PBEsol run on Mo in Im-3m, in tension along [110], other stresses relaxed (remark: not checked against measurements; in r2SCAN an instability sets in before the peak) finished: engineering tensile strain at peak stress = 32.5 %
r2SCAN run on GaAs in F-43m, in tension along [211], other stresses relaxed (remark: not checked against measurements) finished: engineering tensile strain at peak stress = 17.5 %
PBEsol run on LiTaO3 in R3c, LiNbO3-type structure, in tension along [2-1-13], other stresses relaxed (remark: not checked against measurements) finished: engineering tensile strain at peak stress = 8.8 %
PBEsol run on Al in Fm-3m, in tension along [211], other stresses relaxed (remark: not checked against measurements; in r2SCAN an instability sets in before the peak) finished: engineering tensile strain at peak stress = 17.5 %
r2SCAN run on Si3N4 in P63/m, β-Si3N4-type structure, in tension along [0001], other stresses relaxed (remark: not checked against measurements) finished: engineering tensile strain at peak stress = 22.5 %
RPBE run on La2O3 in P-3m1, A-type structure, in tension along [10-10], other stresses relaxed (remark: not checked against measurements) finished: engineering tensile strain at peak stress = 25 %
r2SCAN run on HfO2 in P21/c, baddeleyite structure, axes a < b < c, β = 100°, in tension along [100], other stresses relaxed (remark: not checked against measurements) finished: engineering tensile strain at peak stress = 11.2 %
RPBE run on W in Im-3m, in tension along [111], other stresses relaxed (remark: not checked against measurements) finished: engineering tensile strain at peak stress = 25 %
PBEsol run on SiC in P63mc, 4H polytype, in tension along [2-1-10], other stresses relaxed (remark: not checked against measurements) finished: engineering tensile strain at peak stress = 27.5 %
PBEsol run on Al3Sc in Pm-3m, L12 structure, in tension along [110], other stresses relaxed (remark: not checked against measurements) finished: engineering tensile strain at peak stress = 17.5 %
r2SCAN+rVV10 run on C in P63/mmc, graphitic structure, in tension along [10-10], other stresses relaxed (remark: not checked against measurements) finished: engineering tensile strain at peak stress = 20 %
r2SCAN run on GaP in F-43m, in tension along [100], other stresses relaxed (remark: not checked against measurements) finished: engineering tensile strain at peak stress = 32.5 %